Computed values

Li2Ba2PBi (P-6m2) by r2SCAN => heat of formation -1.04 eV atom⁻¹
cubic IrFeTaTi (F-43m, no. 216) by MACE-MPA-0 (machine-learned potential) => heat of formation -0.47 eV atom⁻¹
tetragonal Al4BP5 (I-4m2, no. 119) by HSE06 => heat of formation -0.52 eV atom⁻¹
GeBi2Te4 (I-4m2) by PBEsol => heat of formation -0.05 eV atom⁻¹; vs experimental value: GeBi2Te4 (R-3m): formation enthalpy = -149.8 kJ/mol (298 K, EMF)
In2Ga2Sb3As (Pm) by PBEsol => heat of formation -0.11 eV atom⁻¹
TiFeCoSi (P4222) by r2SCAN (remark: doubtful: it includes the strain energy of another functional's geometry) => heat of formation -0.41 eV atom⁻¹
orthorhombic CuBiBaS2Se (Cmcm, no. 63) by r2SCAN => heat of formation -1.06 eV atom⁻¹
Cu5Ge (R32) by r2SCAN-L (remark: doubtful: it includes the strain energy of another functional's geometry) => heat of formation 0.03 eV atom⁻¹
SrHfSe3 (I4/mcm) by MS0 => heat of formation -1.62 eV atom⁻¹
tetragonal ordered Cs0.5Na0.5CdP (P4mm, no. 99) by r2SCAN => heat of formation -0.40 eV atom⁻¹
Au6NiBi (P4/mmm) by OFR2 => heat of formation 0.11 eV atom⁻¹
tetragonal Sc2CaTe4 (I422, no. 97) by r2SCAN+rVV10 => heat of formation -1.28 eV atom⁻¹
orthorhombic Pb3Sn2Si3 (Amm2, no. 38) by SCAN+rVV10 => heat of formation 0.30 eV atom⁻¹
hexagonal GaCuZr (P63/mmc, no. 194) by revTPSS (remark: doubtful: it includes the strain energy of another functional's geometry) => heat of formation -0.49 eV atom⁻¹
monoclinic C2H6Se6 (P21/c, no. 14) by r2SCAN+D3(BJ)-ATM => heat of formation 0.24 eV atom⁻¹
monoclinic ordered Sc0.5Ga0.5N (Cm, no. 8) by r2SCAN => heat of formation -1.16 eV atom⁻¹
rhombohedral ordered Cd0.5Zn0.5Se0.5Te0.5 (R3m, no. 160) by r2SCAN+rVV10 => heat of formation -0.56 eV atom⁻¹
orthorhombic H4Hg2N2BrCl (Pmm2, no. 25) by rev-vdW-DF2 => heat of formation -0.36 eV atom⁻¹
monoclinic GaTlZnSe2Te2 (C2, no. 5) by r2SCAN => heat of formation -0.48 eV atom⁻¹
Ag2Ni5 (I4/mmm) by HSE06 (remark: doubtful: the cell isn't fully relaxed) => heat of formation 0.09 eV atom⁻¹
monoclinic PdFe3 (P2/m, no. 10) by PET-OMat-S (machine-learned potential) => heat of formation 0.06 eV atom⁻¹
trigonal W2BaO6 (P-31m, no. 162) by vdW-DF2 => heat of formation -2.62 eV atom⁻¹
CsBe4As3 (P4/mmm) by HSE06 (remark: doubtful: it includes the strain energy of another functional's geometry) => heat of formation -0.34 eV atom⁻¹
GdAu2Mg (Fm-3m) by PET-OMat-S (machine-learned potential) => heat of formation -0.78 eV atom⁻¹
tetragonal Al3CuPt (I4mm, no. 107) by HSE06 (remark: doubtful: it includes the strain energy of another functional's geometry) => heat of formation -0.54 eV atom⁻¹
monoclinic SnTa2MoSe8 (P2/m, no. 10) by r2SCAN+rVV10 => heat of formation -0.72 eV atom⁻¹
monoclinic In3Zn3Ir4 (P2/m, no. 10) by PET-MAD-S 1.6 (machine-learned potential) => heat of formation -0.12 eV atom⁻¹
monoclinic GaRuFe (Cm, no. 8) by optPBE-vdW (remark: not the ground state; doubtful: it includes the strain energy of another functional's geometry) => heat of formation -0.06 eV atom⁻¹
tetragonal Sc2Sr3O6 (I4/mmm, no. 139) by LDA (remark: doubtful: it includes the strain energy of another functional's geometry) => heat of formation -3.47 eV atom⁻¹
tetragonal zinc molybdate (I41/a, no. 88) by PBEsol => heat of formation -1.77 eV atom⁻¹; vs experimental value: ZnMoO4 (P-1): formation enthalpy = -1139.7 kJ/mol
hexagonal NiZrMg (P-62m, no. 189) by PBEsol => heat of formation -0.19 eV atom⁻¹
orthorhombic Al6Pt5 (Immm, no. 71) by r2SCAN+rVV10 => heat of formation -0.97 eV atom⁻¹